Computed values

Within r2SCAN meta-GGA, N on P's site next to a vacancy of In in zinc-blende InP in F-43m (charge -3) (remark: such values missed their lab check, which had only other elements; one k-point can split like atoms by about 0.3 eV) is found to have an initial-state In 3d binding-energy shift from the perfect crystal (mean over 3 atoms 2.8 Å from the defect's centre) of -0.86 eV, an initial-state P 2p binding-energy shift from the perfect crystal (mean over 3 atoms 3.0 Å from the defect's centre) of -1.18 eV, an initial-state In 3d binding-energy shift from the perfect crystal (mean over 6 atoms 4.3 Å from the defect's centre) of -0.82 eV and an initial-state P 2p binding-energy shift from the perfect crystal (mean over 3 atoms 5.1 Å from the defect's centre) of -0.66 eV.